Calculated properties

Crystal, Space group, System, Functional, Remark, Result, experiment
GeSi15, P3m1, "neutral Si vacancy (site 12 of 15), 48-atom cell", PBEsol, -, average outward displacement of the defect's nearest neighbors -0.394 angstrom; greatest distance moved by any host atom 0.407 angstrom, -
TaSi2, I4/mmm, "(001) surface, 4.1 Å film", PBEsol, -, work function φ 4.42 eV, TaSi2 (P6222): work function 4.71 eV (298 K)
Si3C2Ge, I-4m2, -, LDA, doubtful: it includes the strain energy of another functional's geometry, E_f 0.18 eV atom⁻¹, -
triclinic Al2 As3 Ga4 P3, "P1, no. 1", -, PET-MAD-S 1.6 (machine-learned potential), -, polycrystalline P-wave velocity 5.582 km s⁻¹; transverse elastic wave velocity in the polycrystal 3.237 km s⁻¹; elastic Debye temperature θD 384.1 K, -
tetragonal C1 Pb3 Si2, "I4̄m2, no. 119", -, PBE, -, N(E) within ~0.4 eV of EF 0.212 states/eV per atom, -
fcc Fe, Fm-3m, "(001) surface, 14.0 Å film", PBEsol, not the ground state, magnetic moment 2.44 μB per atom, -
PbSn3O4, P4mm, "sheet, 3 layers", LDA, doubtful, E_vac − E_VBM 3.23 eV, -
hcp Cd, -, "Au_Cd defect, 1 out of 36", PET-MAD-S 1.6 (machine-learned potential), -, energy of substitution -0.41 eV, -